Simulation summary

| Compound | Method | Nearest-neighbour distance to Ir at the preferred adsorption site [Å] | Height above the topmost atom of the clean surface at the most stable adsorption site [Å] | QTAIM (Bader) charge at the minimum-energy site [e] | abs(μ_spin) on the adatom (Hirshfeld, lowest site) [μ_B] | Energy in the hcp hollow less that in the fcc hollow [eV] |
|---|---|---|---|---|---|---|
| one Ni adatom on the Ir(111) surface biaxially compressed by 3% | r²SCAN+rVV10 | 2.43 | 1.93 | 0.36 | 0.92 | 0.025 |